Calculated properties

defect chalcopyrite ZnGa2Te4 (space group I-4, #82) / r2SCAN+rVV10 / calculated least direct gap with spin-orbit coupling: 1.30 eV; vs measured: band gap 1.35 eV (defect chalcopyrite, 298 K, structure assignment uncertain)
SnF4 (space group I4/mmm, #139) / r2SCAN+rVV10 / calculated least direct gap with spin-orbit coupling: 4.38 eV
C5H2N2O6U (space group C2/c, #15) / r2SCAN+rVV10 / calculated least direct gap with spin-orbit coupling: 2.12 eV
Mg2SnBr6 (space group P-31m, #162) / r2SCAN+rVV10 / calculated least direct gap with spin-orbit coupling: 3.07 eV
AgPtF5 (space group C2/c, #15) / r2SCAN / calculated least direct gap with spin-orbit coupling: 0.57 eV
BiPaS4 (space group C2/m, #12) / r2SCAN+rVV10 / calculated least direct gap with spin-orbit coupling: 1.61 eV
PdPoCl2 (space group P21/m) / r2SCAN+rVV10 / calculated least direct gap with spin-orbit coupling: 1.14 eV
CsHgI2F (space group P21/m) / r2SCAN+rVV10 / calculated least direct gap with spin-orbit coupling: 2.37 eV
RaPb2Sb2 (space group R-3m) / r2SCAN+rVV10 / calculated least direct gap with spin-orbit coupling: 0.12 eV
ordered inverse spinel Zn2SnO4 (space group P4122, #91) / r2SCAN / calculated least direct gap with spin-orbit coupling: 2.01 eV
TlBiSnS3 (space group P21/m, #11) / r2SCAN+rVV10 / calculated least direct gap with spin-orbit coupling: 0.85 eV
Na2SeI6 (space group R-3, #148) / r2SCAN+rVV10 / calculated least direct gap with spin-orbit coupling: 1.64 eV
ZnTa2N4 (space group Fd-3m, #227) / r2SCAN / calculated least direct gap with spin-orbit coupling: 0.55 eV
Ra(PF6)2 (space group P1, #1) / r2SCAN+rVV10 / calculated least direct gap with spin-orbit coupling: 8.28 eV
MgIn2SnAs4 (space group I-42m, #121) / r2SCAN+rVV10 / calculated least direct gap with spin-orbit coupling: 0.54 eV
Sc2(SeO3)(SeO4)(TeO3) (space group P21/c, #14) / r2SCAN / calculated least direct gap with spin-orbit coupling: 4.33 eV